Calculated properties

Calculations on a nearest-neighbor B_Si–B_Si pair in β-Si3N4 [P6_3/m] (charge -1, spin 1/2, about Cs symmetry, nucleus: N with 1 B at 1.60 Å and 2 Si at 1.73 Å, 2.7 Å from the atom with the most spin, mean of 2 alike) with PBEsol on HSE06 geometries yield an a_iso(¹⁴N) of 2.39 MHz, a nitrogen-14 anisotropic hyperfine parameter (A∥ − a)/2 of 1.23 MHz, a ¹⁴N nuclear quadrupole coupling constant of -2.43 MHz and a spin density integrated over the atom's Voronoi cell of 0.021 electrons.
Calculations on a Ga atom (with a share of the trapped electrons; neighbours O at 1.86, 1.86 and 1.88 Å; nearest metal Zn at 2.45 Å; 1.96 Å from the defect) at an O vacancy (charge 0; the missing O was bonded to 1 In, 1 Ga and 1 Zn; nearest metals Zn at 1.3 Å, Ga at 2.0 Å, In at 2.4 Å, Ga at 3.2 Å and Ga at 3.5 Å) in InGaZnO4 quenched into the amorphous state at 270 K ps⁻¹ with HSE06 ΔSCF on r²SCAN geometries (remark: not checked against measurements; a learned potential made the glass) yield a Ga 2p BE shift vs. mean Ga BE of the defect-free film of -0.43 eV.
Calculations on the reaction Ti(CH3NCH2)(N(CH3)2)Cl2* → Ti(N(CH3)2)Cl2* + CH3NCH2* on N/Ti-terminated TiN(100) with harmonic transition-state theory on optB88-vdW//rev-vdW-DF2 (remark: the same calculation in rev-vdW-DF2 missed its lab check on barriers) yield a log10(k1/s⁻¹), forward step, T = 200 °C of 2.2, a log10(k1/s⁻¹), forward step, T = 300 °C of 4.2, a log10(k1/s⁻¹), forward step, T = 400 °C of 5.7 and a common logarithm of the rate constant of the back reaction in s⁻¹ per site, at 300 °C and unit coverages of 11.8.
Calculations on a gain peak (mostly the wag of CH2 bonded to C and Si) in the infrared difference spectrum (after less before, reacting groups only, field normal to the surface, 20 cm-1 line width) of the step Si-H* + Si(nPr)Cl3 → Si-Si(nPr)Cl2* + HCl on Si(100)-(2×1), with one H on each dimer atom (1.2 nm² cell) with r²SCAN+rVV10 (remark: not checked against measurements; this method's intensities are noisy on Si and Ge, and weak ones by twofold or more; the product may have lower forms) yield a gain in integrated IR intensity per cell, taken as that of one line of matching height of 1.6 km/mol.
With optB88-vdW//r²SCAN+rVV10, we obtain for tricarbonyl(trimethylenemethane)ruthenium adsorbed on a full inhibitor layer of hexafluoroacetylacetone (enol) (bound by Hhfac → C5HO2F6* + ½ H2; 2.7 per nm²), less one molecule per cell, on bare Cu(111) (1.48 nm² cell) (remark: not checked against measurements; the inhibitors move aside, over an unknown barrier) an energy change on adsorption of the intact molecule (negative if bound) of -0.71 eV.
With RPBE//rev-vdW-DF2, we obtain for the Si3H8 adsorbate on a tetragonal WSi2(112) slab with Si termination and a pre-existing Si adlayer of 9.6 atoms/nm² (supercell area of 1.24 nm²) (remark: the same calculation in rev-vdW-DF2 missed its lab check on clean surfaces) an energy of adsorption (negative = exothermic) of 0.48 eV and a change in E_ads with respect to the pristine surface (positive = less strongly bound) of 0.21 eV.
With r²SCAN ΔSCF on HSE06 geometries, we obtain for a Hf atom (bonded to 6 O at 1.92 to 2.58 Å; 2.2 Å from the defect's centre; 4.7 Å into the amorphous HfO2 from the interface) at an O vacancy (charge +2; 5.5 Å into the amorphous HfO2 from the interface) in a stack of bilayer of a-HfO2 on top of a-SiO2 (remark: atoms' shifts narrowly missed their lab check; one small model of the interface; the frozen core made Hf's shifts 21% too large in test molecules) a Hf 4f core-level shift with respect to the mean binding energy in the interior of a-HfO2 without the defect of 0.22 eV.
Calculations on the reaction Al(CH3)3Cl* → Al(CH3)3* + Cl* on Al-terminated Al3Ti(110) with RPBE//rev-vdW-DF2 (remark: this method puts whole depositions too far uphill) yield a reaction energy E_rxn, non-interacting separate adsorbates of -0.04 eV.